{"formula": "InAlPAs", "sg": "P3m1", "case": "+1.5% uniaxial strain along [1-100]", "xc": "HSE", "average lateral strain [%]": -0.371}
{"formula": "tetragonal Ni2RhZr5", "sg": "P-4m2, no. 115", "xc": "GAM", "average volume per atom [Å3/atom]": 19}
{"formula": "ZrTiN2H2", "sg": "P4mm", "xc": "GGA-PBEsol", "ΔEf [eV/atom]": -0.9}
{"formula": "trigonal C6Nb3Ti2W", "sg": "P-3m1, no. 164", "xc": "GGA-PBEsol", "mean density of states in a window of roughly ±0.4 eV centred on EF [states/eV per atom]": 0.350, "G_VRH [GPa]": 210.7, "Young's modulus (Voigt–Reuss–Hill average) [GPa]": 515.9, "single-crystal elastic constant C11 [GPa]": 580.8, "single-crystal elastic constant C12 [GPa]": 157.2, "single-crystal elastic constant C13 [GPa]": 197.7}
{"formula": "orthorhombic Se8VW3", "sg": "Pmm2, no. 25", "case": "(010)-plane biaxial strain: -1.5%", "xc": "r2SCAN+D3(BJ)", "a [Å]": 3.253, "unit-cell edge length b [Å]": 12.97, "cell length c [Å]": 5.644, "density ρ [g/cm^3]": 8.603, "average nearest-neighbor distance ⟨dNN⟩ [Å]": 2.499, "min. Se–1NN distance [Å]": 2.461}
{"formula": "tetragonal ditantalum silicide", "sg": "I4/mcm, no. 140", "case": "[100] axis strained uniaxially by -0.8%", "xc": "GGA-PBEsol", "mean density of states in a window of roughly ±0.2 eV centred on EF [states/eV per atom]": 0.556, "strain-induced change in total energy [meV atom⁻¹]": 0.791, "applied uniaxial stress (σ > 0 for tension) [GPa]": -1.901}
{"formula": "orthorhombic HfO8SiSn2", "sg": "Pmm2, no. 25", "xc": "r²SCAN", "average volume per atom [Å3/atom]": 11}
{"formula": "tetragonal AsCa2H", "sg": "P4/nmm, no. 129", "xc": "HSE", "density ρ [g/cm^3]": 3.232, "average nearest-neighbor distance ⟨dNN⟩ [Å]": 2.442, "a [Å]": 4.418, "cell length c [Å]": 8.218, "mean distance between the arsenic site and the 14 closest atoms [Å]": 3.240}
{"formula": "SnSi5N8", "sg": "Pm", "case": "+6.75% shear strain between [010] and [001]", "xc": "LAK", "strong optical absorption onset E_onset at 10 μm⁻¹ [eV]": 5.330, "589 nm reflectivity [%]": 11.55, "refractive index at 589 nm": 2.030, "Im(ñ) at 589 nm": 0.000, "refractive index at 193 nm": 2.447, "Im(ñ) at 193 nm": 0.355}
{"formula": "monoclinic FH11La4", "sg": "Cm, no. 8", "xc": "PET-MAD-S 1.6 (machine-learned potential)", "average volume per atom [Å3/atom]": 12}
{"formula": "orthorhombic Ge4Zr3", "sg": "Cmcm, no. 63", "xc": "r²SCAN", "a [Å]": 3.774, "unit-cell edge length b [Å]": 10.06, "cell length c [Å]": 13.86, "density ρ [g/cm^3]": 7.120, "average nearest-neighbor distance ⟨dNN⟩ [Å]": 2.704, "min. Ge–1NN distance [Å]": 2.628}
{"formula": "orthorhombic Cu3GeIn2", "sg": "Amm2, no. 38", "xc": "r²SCAN", "ΔEf [eV/atom]": 0.2}